Calculated properties

GGA-PBEsol gives NbTa2 [Fd-3m] a formation energy from the elements of 0.17 eV per atom.